First-principles data

PBEsol+SOC gives trigonal WMo2SnSe8 [P3m1] (on the lattice of WMo2VSe8) a density of states within about 0.4 eV of the Fermi level of 0.239 states/eV per atom.

TM predicts that orthorhombic Ir2AgRh3Ni2Al8 [Amm2] has a density of states within about 0.4 eV of the Fermi level of 0.397 states/eV per atom.

r2SCAN meta-GGA gives LaY3Si4 [Cm] (Cm order with 39% unlike pairs) a density of states within about 0.4 eV of the Fermi level of 0.574 states/eV per atom and an energy relative to the Amm2 order with 39% unlike pairs of -11.15 meV/atom.

r2SCAN meta-GGA gives tetragonal Ni9GeSb2 [P4/mmm] (-1% uniaxial strain along [001]) a density of states within about 0.4 eV of the Fermi level of 0.681 states/eV per atom, an energy relative to the unstrained cell of 0.678 meV/atom and a uniaxial stress, positive in tension of -1.774 GPa.

DFT (PBEsol) gives orthorhombic AgFeSnSe4 [Imma] a density of states within about 0.4 eV of the Fermi level of 0.634 states/eV per atom, a spin polarisation near the Fermi level of -46.97 % and a largest spin moment on one atom of 0.868 μB.

r2SCAN meta-GGA predicts that tetragonal Pt2Si3 [P-4c2] (on the lattice of Co2Si3) has a density of states within about 0.4 eV of the Fermi level of 0.269 states/eV per atom.

r2SCAN+D3(BJ) predicts that Sn2CdS3 [Cmmm] (Amm2 order) has a density of states within about 0.4 eV of the Fermi level of 0.117 states/eV per atom and an energy relative to the I4/mmm order of 13.83 meV/atom.

PBEsol+SOC gives TiVSn2S8 [P-3m1] (-1.2% biaxial strain in the (0001) plane) a density of states within about 0.4 eV of the Fermi level of 0.307 states/eV per atom, a largest spin moment on one atom of 1.126 μB and a largest orbital moment on one atom, in size of 0.012 μB.

OFR2 gives orthorhombic Mn2CoSi3 [Cmmm] (+4.5% uniaxial strain along [100]) a density of states within about 0.4 eV of the Fermi level of 0.465 states/eV per atom and a largest spin moment on one atom of 1.974 μB.

r2SCAN meta-GGA gives GeAs2S2Te2 [Pmm2] (at 0.5 GPa) (remark: doubtful) a density of states within about 0.4 eV of the Fermi level of 0.320 states/eV per atom.

DFT (PBEsol) gives orthorhombic Cd5SnSe4Te2 [Pmm2] a density of states within about 0.4 eV of the Fermi level of 0.299 states/eV per atom.

HSE06 hybrid DFT gives InBi2Te4 [Pbam] a density of states within about 0.4 eV of the Fermi level of 0.298 states/eV per atom.